{"compound": "α-quartz SiO2", "system": "Mg-on-Si substitution, charge -1, spin 1/2, about C1 symmetry, nucleus: O with 1 Si at 1.65 Å and 1 Mg at 2.01 Å, with the most spin", "method": "hybrid DFT (HSE06)", "remark": "HSE06, which gave the structure, may spread the hole too far", "PAW-sphere p spin population of the atom [electrons]": 0.601}
{"compound": "InGaZnO4", "space_group": "P2/m, #10", "system": "Ag_i diffusion, with its cations ordered, path: the lowest for long-range travel along one line, charge +1", "method": "DFT (r2SCAN)", "remark": "a rival form or path lies close; energies and stresses disagree on it; not checked against measurements", "migration volume (positive if pressure raises the barrier) [Å3]": -4.0}
{"compound": "H/Ru(0001) (1 ML, fcc hollow)", "system": "N atom (in C10H31N5Ta, which has no bond to the surface; bonded to H, 2 C and Ta) of reacted Ta(NMe2)5 (turned into C10H31N5Ta (with H from the slab, with no bond to the surface)), areal coverage of 0.99 per square nanometer", "method": "r²SCAN+rVV10", "remark": "other products may be lower", "bond length d(N-H) [Å]": 1.03, "bond length d(N-C) [Å]": 1.48, "bond length d(N-Ta) [Å]": 2.40, "height above the topmost non-hydrogen atom of the adsorbate-free surface [Å]": 3.7}